First-principles data

At the RPBE molecular dynamics level, one impact of a neutral 25 eV Ne atom on rearranged form of amorphous Si3N4 with NH2 and NH (incident along the normal, aimed at a point 0.1 Å from the highest Si atom, on a line that passes 0.60 Å from H 0.7 Å above the top and 0.66 Å from N at the top, slab at 0 K) (remark: not checked against measurements; one trajectory, not a mean; a learned potential made the glass) shows a post-relaxation number of broken bonds between the remaining slab atoms of 3 and a number of bonds created between the surviving slab atoms after relaxation of 3.